First-principles data

crystal	space group	case	functional	remark	result
cleavage of the Si-N bond in Si(NHSiH$_3$)(NH$_2$)$_2$-NH$_2$ (Si3N4 cluster model) by aqueous HF in the presence of H$_3$PO$_4$	-	3 more waters included explicitly, 1 mol dm⁻³ etchant with its components already associated, proceeds associatively	r2SCAN-D4/SMD//B3LYP-D4	this method missed its lab check; ωB97M-V's Si-N barriers are far below those from measured etch rates	Gibbs energy barrier at 25 °C (largest rise from the reactants or any minimum reached first) 77.8 kJ/mol; log10 of the Eyring rate per bond in s⁻¹ (25 °C, 1 mol/L of preassociated etchant) -0.8
the aqueous cleavage of the Si-O bond of Si(OH)3-OHf(OH)3 (a cluster model of a silicate of Hf) by HF2⁻	-	3 further explicit waters, etchant at 1 mol/L, associative path	ωB97M-V/C-PCM//B3LYP-D4	this method missed its lab check; the change with temperature is unreliable; the metal has fewer neighbors than in many solids, so may react far more easily than its film; the metal may hold too few waters; forms with a further bridge, which can be much lower, were left out	log10 of the Eyring rate per bond in s⁻¹ (80 °C, 1 mol/L of etchant) 3.8
isolated W adatom at the A-type step (square microfacet) of Cu(111)	-	-	transition-state theory on PBEsol with r2SCAN+rVV10's prefactor	the same calculation in r2SCAN+rVV10 missed its lab check on barriers; the adatom is metastable, as it's lower once it enters or rearranges the surface; only a scale, as the barrier is under 3 kT	rate per path of hopping on the terrace (100 °C) 8.5e+10 s⁻¹; rate per path of hopping on the terrace (250 °C) 1.8e+11 s⁻¹; rate per path of hopping on the terrace (400 °C) 2.7e+11 s⁻¹
tetragonal germanium dioxide	-	Mn replacing Ge, charge 0, spin 3/2, about D2h symmetry, nucleus: Ge with 6 O at 1.87 to 1.91 Å, 2.87 Å from the atom with the most spin, mean of 2 alike	DD-PBE0 on HSE06 geometries	-	quadrupole coupling eQVzz/h of ⁷³Ge 17.5 MHz; net spin on the atom (in its Voronoi cell) 0.006 electrons
α-cristobalite SiO$_2$(101) surface with 4.9 single silanol groups per nm²	-	band of the torsion of OH bonded to Si (one mode per cell) at the reacting site after the step Hf-O-H* + SiMe3(NMe2) → Hf-O-SiMe3* + HNMe2 (earlier: HfCl4 binds at O-H and loses Cl as HCl, then H2O replaces the grafted group's Cl with OH, releasing HCl (three times)), slab model with a cell area of 1.6 nm²	rev-vdW-DF2	such values missed their lab check in r2SCAN+rVV10; another conformer than in r2SCAN+rVV10; the product may have lower forms	harmonic wavenumber 784 cm-1
a single Na adatom on Ti(0001)	-	-	GGA-PBEsol	the same calculation in r2SCAN+rVV10 missed its lab check on metal adatoms; the program warned about an electronic state	adsorption energy from the free atom (negative if bound) -2.086 eV
an intermediate of the gas-phase ligand exchange InF3 + SiH2I2 → InF2I + SiH2FI	-	singlet, with both the old and the new bonds, off the path	r2SCAN-D4//ωB97X-D3(BJ)	not checked against measurements	enthalpy at 298 K relative to the separated reactants -75.0 kJ/mol
monoclinic β-Ga$_2$O$_3$ (C2/m) with 2.5% of the Ga atoms replaced by Ta (9.5×10²⁰ cm⁻³)	-	ordered neutral dopants, site CN = 6 (O neighbors), undoped-host lattice (r2SCAN), site sym. m, w/o SOC	r2SCAN meta-GGA	not checked against measurements	band velocity relative to the undoped band's (corrected for the array's band folding, at the Fermi surface) 0.97; spectral weight kept by the unfolded band (at the Fermi surface) 96 %; share of the band on Ta (at the Fermi surface) 2.4 %; share of the band on the replaced atom before doping (at the Fermi surface) 1.3 %
diffusion of the pair of substitutional Zn and a vacancy on Al sites along the Σ5 (310)[001] symmetric tilt grain boundary in L12 Al3Sc	-	-	RPBE	not checked against measurements	segregation energy from the same defect in bulk Al3Sc (negative if bound) -1.12 eV
aqueous-phase scission of the zirconium–oxygen bond in Zr(OH)$_3$-OZr(OH)$_3$ (a molecular model for ZrO$_2$) by the OH⁻ ion	-	microsolvated by 3 additional H2O, c(etchant) = 1 mol/L, bond hydrolysis	ωB97M-V/SMD//B3LYP-D4	this method missed its lab check; includes the metal's uptake of water; the metal may hold too few waters; forms with a further bridge, which can be much lower, were left out	electronic energy of the transition state relative to the separated reactants (Zr-O breaks) -155.7 kJ/mol
initially bare Au(100), after adsorbing 8.9 I per nm²	-	removal of one surface atom as AuI(g), 1.34 nm² cell	r2SCAN+rVV10	not checked against measurements; a rebuilt layer, which a real surface needn't reach; an upper bound	removal energy (at the easiest site found, with any ligands taken from the surface) 2.13 eV
zincblende zinc selenide	F$\bar{4}$3m	Se interstitial, overall spin moment 1 μB when the defect charge is +1, 0 μB when it is 0	HSE06 + one-dimensional multiphonon theory	from an extrapolated curve; such values missed their lab check badly, and real capture can be far faster	direct multiphonon capture cross-section at 300 K (hole capture at charge 0) 4.1e-16 cm²; direct multiphonon capture cross-section at 150 K (hole capture at charge 0) 5.7e-16 cm²; direct multiphonon capture cross-section at 450 K (hole capture at charge 0) 3.2e-16 cm²; direct multiphonon capture coefficient at 300 K (hole capture at charge 0) 5e-09 cm³/s; activation energy of the capture cross-section near 300 K (hole capture at charge 0) -0.02 eV
initial complex formed between W(OH)2Br3 and H2O in the gas phase before protolytic cleavage to W(OH)3Br2 and HBr	-	multiplicity = 2	ωB97X-D3(BJ)	-	W-Br distance (bond that the reaction breaks) 2.59 Å; W-Br Mayer bond order (bond that the reaction breaks) 0.80; H-O distance (bond that the reaction breaks) 0.97 Å; H-O Mayer bond order (bond that the reaction breaks) 0.94; W-O distance (bond that the reaction forms) 2.27 Å; W-O Mayer bond order (bond that the reaction forms) 0.36
the reaction HI* → H* + I* on Si-terminated tetragonal WSi2(112) precovered with 4.8 Cl per nm²	-	1.24 nm² cell	rev-vdW-DF2	-	I-H distance in the transition state (breaking bond) 1.87 Å; magnitude of the transition state's imaginary frequency (rigid slab) 549 cm-1; net Bader charge on the adsorbate in the transition state -0.14 e; zero-point correction to the forward barrier -0.08 eV
reaction Ru(C6H6)(tmm)* → Ru(tmm)* + C6H6* on Ru(0001) precovered with 7.5 NH per nm²	-	1.59 nm² cell, tmm: trimethylenemethane	r2SCAN+rVV10//rev-vdW-DF2	the same calculation in rev-vdW-DF2 missed its lab check on clean surfaces' barriers; the layer has a lower arrangement that the search missed; the path may rise further; any barrier to entering the layer is left out; only an estimate, as no saddle converged	energy of the transition state relative to the gas-phase reactant -0.25 eV
TiN(111) with a complete O monolayer at the would-be N positions and 1/3 ML of H bound to O	-	N atom (in C12H35HfN4; bonded to H, 2 C and Hf; donating an H bond to O; one of 3 alike) of reacted Hf(NEtMe)4 (turned into C12H35HfN4 (with H3 from the slab, on O)), surface coverage 0.62 nm⁻²	RPBE ΔSCF on r2SCAN+rVV10 geometries	its lab check passed, but had no case like this; an idealized termination; other products may be lower; the hole is probably overscreened in this small cell	core-level N 1s binding energy (from the Fermi level, calibrated to one measured line) 400.86 eV; core-level N 1s binding-energy shift (relative to the substrate's own line) 3.64 eV